Computed values

compound, space group, theory, remark, excess enthalpy over a mechanical mixture of Pm Sr2Sb2O4BrCl and Pm Sr2Bi2O4BrCl [meV atom⁻¹]
BiSr2SbO4BrCl, #6, LAK, doubtful: it includes the strain energy of another functional's geometry, -2.112